Computed values

ScSbTe3 [Pnma] / PBEsol, with HSE06's band energies (remark: not converged) / momentum relaxation time τm for holes 28 fs / mobility of holes along the most favourable axis, computed using full matrix elements 97 cm²/(V s) / hole weighted mobility μw 73 cm²/(V s)
ZnAl2GeSb4 [I-42m], carriers: both / PBEsol, with HSE06's band energies / momentum relaxation time τm for holes 150 fs / magnitude of the Seebeck coefficient at a hole concentration of 10¹⁸ cm⁻³ in that model 370 uV/K / ρ_acoustic/ρ_total for holes, to the nearest 5% 30 % / hole density-of-states effective mass (HSE06 bands) 0.49 mₑ / ambipolar mobility μa 926 cm²/(V s)
Ag2CdSiTeS3 [Cm] / PBEsol, with HSE06's band energies / momentum relaxation time τm for holes 16 fs / mobility of holes along the most favourable axis, computed using full matrix elements 56 cm²/(V s) / magnitude of the Seebeck coefficient at a hole concentration of 10¹⁸ cm⁻³ in that model 510 uV/K / hole density-of-states effective mass (HSE06 bands) 1.50 mₑ / hole weighted mobility μw (mobility × DOS mass^(3/2)) 59 cm²/(V s)
PtS [P42/mmc] / PBEsol, with HSE06's band energies / momentum relaxation time τm for holes 130 fs / c-axis hole mobility (tetragonal, trigonal or hexagonal crystal) 270 cm²/(V s) / mobility of holes along the most favourable axis, computed using full matrix elements 440 cm²/(V s) / magnitude of the Seebeck coefficient at a hole concentration of 10¹⁸ cm⁻³ in that model 440 uV/K / hole density-of-states effective mass (HSE06 bands) 0.76 mₑ / basal-plane electron mobility (tetragonal, trigonal or hexagonal crystal) 240 cm²/(V s)